First-principles data

We ran r2SCAN on orthorhombic ZnPb₄S₄Te in Imm2 and found that its theoretical density is 5.714 g/cc, its mean nearest-neighbour (NN) spacing is 2.744 Å, its cell length a is 4.384 Å, its lattice constant b is 4.392 Å, its lattice constant c is 34.71 Å and its ⟨d_NN⟩ (Pb site, 4-fold coordination) is 2.910 Å. When BaNi2Si2O7 in I4/mmm is calculated with SevenNet-0 (machine-learned potential) (remark: not the ground state), the minimum optical phonon frequency ω_min at the Γ point (imaginary modes negative) is -366.6 cm^-1. When SrPtP in P-6m2 is calculated with HISS (remark: without LO-TO splitting), the ω_max(Γ) is 316 cm^-1. We ran HSE06 on tetragonal ordered MgS₀.₂Se₀.₈ in I4/mmm (+1.5% biaxial strain in the (001) plane, other dimensions held) and found that its theoretical direct gap E_g,dir is 2.874 eV. We ran PBEsol on tetragonal VY₂AsO₈ in I4̄m2 (remark: without LO-TO splitting) and found that its ω_max(Γ) is 897 cm^-1. We ran HSE06 on orthorhombic Ni₅Mo in Cmmm and found that its theoretical electronic band gap is 0.0 eV. We ran HISS on LuScAsTe in R3m and found that its volume is 24 Å³ per atom. When trigonal PbSi₆C in P3m1 is calculated with PBEsol (remark: without LO-TO splitting), the ω_max(Γ) is 687 cm^-1.